Simulation summary

[PBEsol on r²SCAN+rVV10 geometries] perovskite cell of 8 BaZrO3 units with 1 of its zirconium atoms replaced by carbon, R3m phase, no external stress, a ≤ b ≤ c in pseudocubic notation (remark: not checked against measurements; its symmetry isn't settled): average Born effective charge of Ba along the a axis = 2.76 e, avg. Ba Born effective charge (BEC, bb component) = 2.76 e, mean Born effective charge Z*cc of Ba = 2.76 e, average Born effective charge of Zr along the a axis = 5.64 e, avg. Zr Born effective charge (BEC, bb component) = 5.64 e, mean Born effective charge Z*cc of Zr = 5.64 e